Simulation summary

Formula & Space group & System & Functional & Remark & Result \\
\hline
TiB$_2$ contact to InGaAs$_2$(110) & - & - & r²SCAN with HSE06 band edges & this method failed a lab check: a barrier's change between two contacts on one III–V crystal; this method failed a lab check: a barrier's change between two nitrides or other such compounds on Si or Ge & electron barrier -0.28 eV \\
ZnWN2 & P63/mmc & Nb on W's site, in equilibrium with the phases into which the crystal would decompose & r²SCAN with HSE06 band edges & - & formation energy with Fermi level in mid gap -0.09 eV \\
hexagonal Ta$_7$BiO$_{19}$ & P$\bar{6}$c2 & W substituting for Ta (W$_\text{Ta}$), Wyckoff position 2c at (1/3, 2/3, 0), chemical potential limit giving the lowest defect formation energy & r²SCAN with HSE06 band edges & - & formation energy with Fermi level at valence band top (charge +1) -2.66 eV; formation energy with Fermi level at valence band top (charge 0) 0.81 eV; formation energy with Fermi level at valence band top (charge -1) 4.58 eV; formation energy with Fermi level at valence band top (charge -2) 8.61 eV \\
monoclinic PtP$_2$S$_6$ & C2 & - & r²SCAN+rVV10 & - & rms displacement along one axis at 0 K (Pt) 0.031 Å; rms displacement along one axis at 0 K (P) 0.045 Å; rms displacement along one axis at 0 K (S) 0.053 Å \\
MoOF2 & I4/m & - & r²SCAN+U & - & magnetic moment 0.00 μB per atom \\
Ba6AsN & C2/m & - & r²SCAN+rVV10 & - & energy above hull 64 meV/atom; cohesive energy 3.26 eV/atom; states at Fermi level 0.17 per eV per atom; unenhanced Sommerfeld coefficient 3.28 mJ/(mol K²); density 4.18 g/cm³ \\
tetragonal Cu$_2$HfSc$_3$ & P4/mmm & - & DFT-r2SCAN & - & universal anisotropy index 0.06 \\
orthorhombic Al$_4$AuPdBa$_2$ & Amm2 & - & DFT-r2SCAN & - & quadrupole coupling size (Au) 270 MHz; highest NQR line (Au) 142 MHz \\